First-principles data

Task: estimate the rVV10 result for TiPt3S6Se2 [No. 156].
Answer: density of states within about 0.4 eV of the Fermi energy 0.262 states/eV per atom

Task: estimate the r²SCAN result for Ga2AlN2As [P3m1] (at 2 GPa).
Answer: density of states within about 0.4 eV of the Fermi energy 0.100 states/eV per atom

Task: estimate the r²SCAN result for Sr3MgO [No. 221].
Answer: density of states within about 0.4 eV of the Fermi energy 0.644 states/eV per atom and ω_max(Γ) of the simulation cell 201.0 cm-1

Task: estimate the HSE result for MnAsSe4 [P-1].
Answer: density of states within about 0.4 eV of the Fermi energy 0.246 states/eV per atom, electron spin polarization in an energy window around E_F 7.71 % and max. atomic spin moment m_s 3.552 μB

Q: What does r²SCAN+rVV10 give for AlSe (aluminum monoselenide) [No. 71]?
A: The density of states within about 0.4 eV of the Fermi energy is 0.385 states/eV per atom.

Task: estimate the r²SCAN result for Ta6CN5 [No. 155].
Answer: density of states within about 0.4 eV of the Fermi energy 0.314 states/eV per atom

Task: estimate the r²SCAN result for Sr4LaZn [P4/mmm].
Answer: density of states within about 0.4 eV of the Fermi energy 1.294 states/eV per atom

Task: estimate the r²SCAN result for Ge2SiC [No. 156].
Answer: density of states within about 0.4 eV of the Fermi energy 0.132 states/eV per atom

Task: estimate the MS2 result for BaZn [No. 63].
Answer: density of states within about 0.4 eV of the Fermi energy 0.916 states/eV per atom and energy per atom referenced to the CsCl-type structure -35.21 meV per atom

Task: estimate the r²SCAN result for NbMoAl10 [No. 149].
Answer: density of states within about 0.4 eV of the Fermi energy 0.381 states/eV per atom

Task: estimate the r²SCAN result for Ti4RuPd [No. 123].
Answer: density of states within about 0.4 eV of the Fermi energy 0.735 states/eV per atom

Task: estimate the optB88-vdW result for Zr3TiSe2Te6 [No. 10] (biaxially strained by +2% in the (001) plane).
Answer: density of states within about 0.4 eV of the Fermi energy 0.363 states/eV per atom